1. Ba2HF3 (space group R3m), (11-20) surface, 6.6 Å film: DFT (PBEsol) γ_surf 0.45 J m-2
2. Ni1 Pt1 V1(010) slab (space group Imm2), 7.3 Å film: DFT (PBE) γ_surf 2.69 J m-2
3. Ag2 Cu1 Sn1(010) slab (space group Pm), 11.5 Å film: DFT (PBEsol) γ_surf 0.84 J m-2
4. Mg1 O1(001) slab, 8.3 Å film: DFT-LDA γ_surf 1.17 J m-2 [experimental value: surface energy 1.2 J/m² (rock-salt, (001) face)]
5. As1 Ga3 P1 Sb1(11-20) slab (space group P3m1), 8.1 Å film: DFT (PBEsol) γ_surf 0.58 J m-2
6. GaAl2P2As (space group Imm2), (010) surface, 5.9 Å film: DFT (PBEsol) (remark: doubtful: it includes the strain energy of another functional's geometry) γ_surf 1.05 J m-2
7. Ag1 Ca2 Ge1(010) slab (space group Amm2), 5.8 Å film: DFT (PBEsol) γ_surf 0.78 J m-2
8. L11 PtCu (space group R-3m), (11-20) surface, 6.8 Å film: EAM (force field) γ_surf 2.61 J m-2
9. Nb2 O5(010) slab (space group Pmmn), 19.3 Å film: DFT (PBE) (remark: doubtful: it includes the strain energy of another functional's geometry) γ_surf 0.50 J m-2
10. Al1 O4 P1(001) slab (space group P21), 4.5 Å film: PBE+D3 (remark: doubtful: it includes the strain energy of another functional's geometry) γ_surf 0.54 J m-2
11. Ge2 Ni1 Pd1(010) slab (space group Pmc21), 6.0 Å film: MACE-MPA-0 (machine-learned potential) γ_surf 1.34 J m-2
12. MoAlB MAB phase(001) slab, 6.2 Å film: WC (remark: doubtful: it includes the strain energy of another functional's geometry) γ_surf 2.99 J m-2
13. hexagonal MoP(11-20) slab, 8.0 Å film: DFT (PBEsol) γ_surf 2.74 J m-2
14. FeB4 (space group Pnnm), (010) surface, 5.3 Å film: DFT-LDA (remark: doubtful) γ_surf 4.29 J m-2
15. Bi1 Se1 Te1 Tl1(11-20) slab (space group R3m), 4.3 Å film: PET-OMAD-S (machine-learned potential) γ_surf 0.26 J m-2
16. fluorite-type CoSi2(110) slab (space group Fm-3m), 9.4 Å film: r2SCAN meta-GGA (remark: doubtful: it includes the strain energy of another functional's geometry) γ_surf 1.93 J m-2
17. AgNiAl (space group I4mm), (110) surface, 8.5 Å film: SevenNet-0 (machine-learned potential) γ_surf 1.29 J m-2
18. Zn2SiO4 (space group Pbam), (010) surface, 14.0 Å film: r2SCAN+D3(BJ) γ_surf 1.43 J m-2
19. CaAl2Si2-type BaCd2As2(10-11) slab, 13.9 Å film: DFT-LDA (remark: doubtful: it includes the strain energy of another functional's geometry) γ_surf 0.83 J m-2
20. HfTiC2 (space group R-3m), (11-20) surface, 9.4 Å film: PET-MAD-S 1.6 (machine-learned potential) γ_surf 3.83 J m-2
21. Hf5 Te4(001) slab (space group I4/m), 7.6 Å film: PET-OMAD-S (machine-learned potential) γ_surf 1.25 J m-2
22. N2 Si1 Zn1(11-20) slab (space group P3m1), 7.7 Å film: PBEsol+U (remark: doubtful: it includes the strain energy of another functional's geometry) γ_surf 1.39 J m-2
23. beta-Ag2Te (space group P21/c), (001) surface, 15.2 Å film: r2SCAN meta-GGA γ_surf 0.42 J m-2
24. Cs2 I6 Pd1(100) slab (space group I4/mmm), 4.6 Å film: DFT (PBEsol) (remark: doubtful: it includes the strain energy of another functional's geometry) γ_surf 0.14 J m-2
25. Ag1 In1(11-20) slab (space group P3m1), 9.4 Å film: rSCAN (remark: doubtful: it includes the strain energy of another functional's geometry) γ_surf 0.45 J m-2
26. t-HfO2(100) slab, 8.9 Å film: r2SCAN meta-GGA γ_surf 1.72 J m-2
27. Cd2ZnTe3 (space group I-4m2), (100) surface, 9.1 Å film: PBE+D3 (remark: doubtful: it includes the strain energy of another functional's geometry) γ_surf 0.38 J m-2
28. tiemannite (HgSe), (110) facet, 4.3 Å film: r2SCAN meta-GGA γ_surf 0.15 J m-2
29. rock-salt PbSe (space group Fm-3m), (110) surface, 13.2 Å film: r2SCAN+rVV10 (remark: doubtful: it includes the strain energy of another functional's geometry) γ_surf 0.51 J m-2
30. tetragonal WSi2(101) slab (space group I4/mmm), 5.9 Å film: DFT (PBE) (remark: doubtful: it includes the strain energy of another functional's geometry) γ_surf 2.26 J m-2
31. La1 Nb1 O8 Si2(100) slab (space group I-4m2), 10.4 Å film: SevenNet-0 (machine-learned potential) γ_surf 0.35 J m-2
32. Mg1 O3 Si1(100) slab (space group C2/m), 15.5 Å film: DFT (PBE) (remark: doubtful: it includes the strain energy of another functional's geometry) γ_surf 0.86 J m-2